[PET-MAD-S 1.6 (machine-learned potential)] Mg3NbAu4 (P4/mmm): formation energy = -0.44 eV per atom